When a free-standing 1.65 nm diameter [10-10] nanowire of Os (P63/mmc) (72 atoms per repeat, 300 K, current along the wire) is calculated with PBEsol on rescaled r²SCAN geometries (remark: not checked against measurements; the k-mesh may miscount a channel), the G_ball (ΔE_F = -0.2 eV) is 13.0 G₀, the G_ball (ΔE_F = -0.1 eV) is 13.6 G₀, the G_ball (ΔE_F = +0.1 eV) is 12.0 G₀ and the G_ball (ΔE_F = +0.2 eV) is 13.0 G₀. We ran r²SCAN + transition-state theory on an O vacancy in amorphous In-Ga-Zn oxide (In:Ga:Zn = 2:1:2) (161-atom sample no. 1) (remark: a learned potential made the glass; not checked against measurements; corrected for the glass's own relaxation) and found that its log D (base 10, D in cm²/s) for the +2 charge state at 100 °C is -18.4, its log D (base 10, D in cm²/s) for the +2 charge state at 200 °C is -15.1, its log D (base 10, D in cm²/s) for the +2 charge state at 300 °C is -12.9 and its log D (base 10, D in cm²/s) for the +2 charge state at 400 °C is -11.4. We ran ωB97X-D3(BJ) on gaseous Sc(OOH)Cl2 and found that its dipole moment is 2.75 D. When a silicon vacancy close to the Si(001)/Si₃N₄ interface (Si side of interface 2, 3.8 Å in, site bound to 4 Si) is calculated with HISS (remark: one site in one model; includes a wider rearrangement of the stack; the same calculation in HSE06 missed its lab check), the effective correlation energy U for defect charge q = -1 is 0.69 eV. When the reaction C4H9S* + H2O → BuSH + OH* at a full inhibitor layer of butanethiol (bound by BuSH + OH* → C4H9S* + H2O; 3.3 per nm²) on amorphous HfO₂ with 6.7 OH per 100 Å² of surface (1.19 nm² surface unit cell) is calculated with r²SCAN+rVV10 (remark: this method missed its lab check on layers' densities and losses; one patch of a glass that a learned potential made), the energy of the separated products relative to the separated reactants is 0.19 eV. When vapor-phase H₂O addition to MoOF₄ producing Mo(OH)₂F₄ is calculated with CCSD(T)//ωB97X-D3(BJ) (remark: not checked against measurements), the enthalpy change from reactants to products at 298 K is 61.7 kJ/mol. We ran DFT-PBEsol on diffusion of the Ge interstitial or interstitialcy along the Σ5 (310)[001] symmetric tilt grain boundary in diamond-cubic Si (charge 0) (remark: not checked against measurements) and found that its migration energy barrier in the [001] direction is 0.71 eV, its migration energy barrier in the [13̄0] direction is 0.76 eV, its lowest activation energy for migration along the boundary minus that in the bulk is 0.20 eV and its migration barrier in the easiest direction minus the bulk's, plus the segregation energy is -0.99 eV. We ran rev-vdW-DF2 on the (112) facet of tetragonal MoSi₂, Si-terminated, with adsorbed C₆H₆ (1.65 nm² surface supercell) (remark: not checked against measurements) and found that its average adsorption energy per adsorbate at a coverage of 0.6 nm⁻² (negative if bound) is -0.82 eV, its average adsorption energy per adsorbate at a coverage of 1.2 nm⁻² (negative if bound) is -0.78 eV and its average adsorption energy per adsorbate at a coverage of 1.8 nm⁻² (negative if bound) is -0.68 eV. When SiC* on Al/Ir-terminated IrAl(110) is calculated with optB88-vdW//rev-vdW-DF2 (remark: the same calculation in rev-vdW-DF2 missed its lab check), the ΔE_f (vs. CH₄(g), SiH₄(g), H₂(g)) is 1.88 eV. When the reaction PH3(g) → PH2* + H* (dissociative adsorption) at the two atoms of one dimer (bare Si and bare Si) on clean Si(001)-(2×1) with a subsurface Sn atom under the reaction site (surface cell area 2.36 nm²) is calculated with rev-vdW-DF2//r²SCAN+rVV10 (remark: not checked against measurements; the adsorbed state is at another site), the adsorption energy prior to reaction, negative for binding is -1.15 eV. When threefold-coordinated Si atom bonded to two Si and one O, close to the HfO₂/Si(001) interface (0.4 Å into the Si from interface 1, the upper (001) face of Si against HfO2, total charge +1, reaction: among the atoms of Si-H + H in a bond of the channel, a step that breaks Si-H, Si-O and Si-H and forms Si-Si, Si-H, O-H and Hf-O) is calculated with HSE06 + transition-state theory with a kT/h prefactor (remark: one path at one site in one model; a more direct path may be much lower; not checked against measurements), the log10 of the ZPE-corrected forward rate constant in s⁻¹ at 125 °C is -22.2, the log10 of the ZPE-corrected forward rate constant in s⁻¹ at 400 °C is -7.6, the decadic logarithm of the ZPVE-corrected rate constant of the reverse reaction in s⁻¹ at 125 °C is -11.1 and the decadic logarithm of the ZPVE-corrected rate constant of the reverse reaction in s⁻¹ at 400 °C is -1.1. We ran optB88-vdW//rev-vdW-DF2 on a (110) slab of niobium trialuminide (NbAl₃) (I4/mmm) (outer planes as cut: Al2/AlNb/Al2/AlNb at depths of 0.0/1.4/2.7/4.1 Å, axes: 3.8 × 3.8 × 8.6 Å) (remark: not checked against measurements) and found that its surface energy γ (at mid-range chemical potentials) is 1.4 J/m2. When CH2CCO adsorbed on Rh(111) is calculated with r²SCAN+rVV10//rev-vdW-DF2 (remark: the same calculation in rev-vdW-DF2 missed its lab check on binding energies; the slab's lower magnetic state isn't used), the ΔG of adsorption at 200 °C and a pressure of 10 Pa, harmonic adsorbate model is -2.09 eV, the ΔG of adsorption at 300 °C and a pressure of 10 Pa, harmonic adsorbate model is -1.81 eV and the ΔG of adsorption at 400 °C and a pressure of 10 Pa, harmonic adsorbate model is -1.53 eV. We ran RPBE on Σ3 [11̄0] asymmetric tilt grain boundary with (557̄)/(1̄1̄3) boundary planes in fcc Ag (remark: not checked against measurements; the work of separation may be too high; may not be converged; may depend on the cell's size) and found that its interfacial work of separation is 0.98 J/m2. We ran rev-vdW-DF2 on CH₂NC(ads) on β-Mo₂N(001) (Mo/N-term.) (remark: this method missed its lab check; the program warned about an electronic state) and found that its ΔE_f (vs. CH₄(g), NH₃(g), H₂(g)) is 1.86 eV. When the gas-phase reaction BH2(OSiMe3) → BH2 + OSiMe3 is calculated with a collision-limit estimate on r²SCAN-D4//PBE0-D3(BJ) (remark: not checked against measurements), the maximum possible log10 k∞ at 200 °C, k∞ in s⁻¹ is -48.3, the maximum possible log10 k∞ at 300 °C, k∞ in s⁻¹ is -36.6 and the maximum possible log10 k∞ at 400 °C, k∞ in s⁻¹ is -28.4. We ran r²SCAN with HSE06 band edges on the point defect Te_As in cubic aluminium arsenide (at the chemical-potential limit giving the lowest formation energy, Δμ(Te) = -0.95 eV, Δμ(As) = -1.25 eV (elemental references)) (remark: not checked against measurements) and found that its formation energy in the +1 charge state with the Fermi level at the valence band maximum is -0.91 eV, its formation energy in the -1 charge state with the Fermi level at the valence band maximum is 3.71 eV and its formation energy with the Fermi level at midgap is 0.14 eV. When the point defect S_C in 3C-carborundum (charge +2, defect conc. 1E20 cm-3, w/o free-carrier scattering) is calculated with r²SCAN + T-matrix and Boltzmann transport (remark: this method missed its lab check on dopants that give free carriers; the defect's scattering is probably a little low), the average inverse relaxation time for phonon-defect scattering at 2 THz (force-constant change ΔK only) is 0.026 ns⁻¹, the average inverse relaxation time for phonon-defect scattering at 3 THz (force-constant change ΔK only) is 0.16 ns⁻¹, the average inverse relaxation time for phonon-defect scattering at 4 THz (force-constant change ΔK only) is 0.66 ns⁻¹, the average inverse relaxation time for phonon-defect scattering at 6 THz (force-constant change ΔK only) is 6.0 ns⁻¹, the average inverse relaxation time for phonon-defect scattering at 8 THz (force-constant change ΔK only) is 59 ns⁻¹ and the average inverse relaxation time for phonon-defect scattering at 12 THz (force-constant change ΔK only) is 51 ns⁻¹. When an ordered monolayer of the carboxylic acid C12H24O3 (R-COOH → RCOO* + H*, R = 11-hydroxyundecyl, H* on a surface anion) on bare Cu2O(111) (3.23 molecules per nm², 1 per cell) is calculated with optB88-vdW on rev-vdW-DF2 geometries (remark: this kind of calculation missed its lab check; such changes were mostly too negative; a non-stoichiometric surface may be more stable; protons moved, so the layer isn't quite the equation's product; includes a rearrangement of the surface), the work function change upon coating (vacuum level shift, no band bending) is -1.13 eV. We ran r²SCAN+rVV10 on a Cl atom (bonded to Ti of the surface) of reacted TiCl4 (split into Cl3Ti (on Si and Ti) and Cl (on Ti)) on bare C54-phase TiSi₂(001) (surface coverage 0.64 nm⁻²) (remark: the thin slab distorts; the surface is metastable, as it has a lower form; other products may be lower) and found that its Cl–Ti bond length to the surface is 2.27 Å and its height along the surface normal, measured from the adsorbate-free slab's topmost heavy atom is 2.4 Å. When the reaction MoCl5* + H* → MoCl4* + HCl* on Si-terminated Mo5Si3(110) is calculated with harmonic transition-state theory on r²SCAN+rVV10//rev-vdW-DF2 (remark: the same calculation in rev-vdW-DF2 missed its lab check on barriers; a bond is so stretched that an adsorbate may be little more than its pieces; only an estimate, as no saddle converged; further bonds break past the saddle), the base-10 logarithm of the per-site reverse rate constant in s⁻¹ at 300 °C and unit coverages is -0.7. We ran r²SCAN on r²SCAN+rVV10 geometries on a Ga atom (in a molecule with no bond to the surface; bonded to 3 C) of intact adsorbed GaEt3 on a-SiO₂ with CH₃ bonded to surface Si at 4.1 groups/nm² (surface coverage 0.69 nm⁻²) (remark: one small patch, and a learned potential made the glass) and found that its atoms-in-molecules (AIM) charge on Ga in the ground state is 1.26 e, its net Bader charge of the core-ionized gallium atom, core-hole charge included is 1.52 e and its ΔN_Bader of the adsorbate (core-hole state minus ground state, overestimates charge transfer) is 0.09. When the gas-phase reaction Ge(NMe2)(OiPr)3 → Ge(NMe2)(OiPr)2 + OiPr is calculated with PBE0-D3(BJ), the R(Ge-O_LG) in the reactant, LG = leaving group is 1.761 Å, the Wiberg-Mayer bond order to the leaving group (total) is 0.76, the k_rel (relaxed force constant) of the bond undergoing dissociation is 385 N/m, the Q_Bader(L), L = leaving ligand, reactant geometry is -0.64 e and the bond snapping energy (electronic, unrelaxed fragments) is 404 kJ/mol. When vapor-phase Zn(OAc) splitting into one zinc atom and OAc is calculated with CCSD(T)//ωB97X-D3(BJ) (remark: not checked against measurements), the bond dissociation energy (BDE) at 0 K is 2.24 eV.